DFT results

Within hybrid DFT (HSE06), the interstitial O2 molecule in InGaZnO4 (amorphous, 3 K/ps cooling) (remark: a learned potential made the glass; not checked against measurements; it may sooner change its charge at most sites; a lower hop is often missed; one hop doesn't show how mobile it is; the sites that gave a value needn't be typical) is found to have a standard deviation over sites beside voids of the lowest single-hop barrier (charge 0, O2 moves to another place) of 0.80 eV. molecular N2 at an interstitial site in a-In-Zn-O (In:Zn atomic ratio 2:1) was studied in hybrid DFT (HSE06) (remark: a learned potential made the glass; not checked against measurements; a lower hop is often missed; one hop doesn't show how mobile it is), where its standard deviation over sites beside voids of the lowest single-hop barrier (charge 0, N2 moves to another place) equals 0.53 eV. Within HISS, a N2_i molecule in a-In-Ga-Zn-O at an In:Ga:Zn atomic ratio of 5:1:3 (remark: a learned potential made the glass; not checked against measurements; a lower hop is often missed; one hop doesn't show how mobile it is) is found to have a standard deviation over sites beside voids of the lowest single-hop barrier (charge 0, N2 moves to another place) of 0.86 eV.